First-principles data

gaseous WF5(NiPr2), name: (diisopropylamido)pentafluorotungsten | ωB97X-D3(BJ) | Hirshfeld atomic charge of W: 0.88 e | lowest Hirshfeld partial charge on any F atom: -0.23 e | most positive F net atomic charge by Hirshfeld partitioning: -0.17 e | Hirshfeld group charge of the N(i-Pr)₂ ligand: 0.10 e